Calculated properties

AgRhO2 in P63/mmc was studied in r2SCAN+U+rVV10, where its ρ$_{calc}$ equals 8.00 g/cm^3 and its decomposition energy (negative if stable) equals 10 meV atom⁻¹.
Within r²SCAN, chalcopyrite CuGaTe$_{2}$ in No. 122 is found to have a contribution of {001} to the surface area of the equilibrium crystal shape (ECS) of 0.0 %.
trigonal U$_{2}$O$_{2}$Se in No. 164 was studied in r²SCAN, where its bulk elastic modulus equals 103 GPa.
Within learned potential, on a structure that it relaxed and DFT didn't, tetragonal YRh$_{2}$Si$_{2}$(001) surface in No. 139 (slab: large) is found to have a MLIP adsorption energy of CO at the MLIP-relaxed geometry, without DFT relaxation of -1.784 eV.